| Formula | Space group | System | Functional | Remark | Defect formation energy [eV] |
|---|---|---|---|---|---|
| copper oxide Cu2O3 | Cmmm | neutral Cu vacancy (site 1 of 3), copper-rich, 30 atoms/cell | DFT (PBEsol) | doubtful | 4.3 |
| Mn3WO6 | R-3 | neutral O interstitial, 40-atom cell, from the pure elements | HSE06 hybrid DFT | not the ground state | 0.2 |
| Zr-Pt-Pd-In compound ZrPtPdIn | F-43m | neutral Pt on the In site, 32-atom supercell, referenced to the pure elements | r²SCAN+SOC | doubtful: it includes the strain energy of another functional's geometry | 0.2 |
| HfPtPd2 | Cmcm | neutral Hf vacancy, 32-atom cell, from the pure elements | DFT (PBEsol) | - | 5.2 |
| Ti6BP2 | P-62m | neutral P vacancy, 27-atom supercell, referenced to the pure elements | DFT (PBEsol) | - | 5.1 |
| In3Ga3N4As2 | P3m1 | neutral As-on-Ga antisite (site 2 of 3), 36-atom cell, from the pure elements | DFT (PBEsol) | - | 2.0 |
| barium scandium bismuth oxide Ba3ScBi2O9 | P-3m1 | neutral Sc on the Ba site (site 2 of 2), 30-atom supercell, referenced to the pure elements | MS-PBEl | doubtful: it includes the strain energy of another functional's geometry | 0.8 |
| Nb-W-Mo compound NbWMo2 | P4/mmm | neutral Mo on the Nb site, 32-atom supercell, referenced to the pure elements | PET-MAD-S 1.6 (machine-learned potential) | - | 0.3 |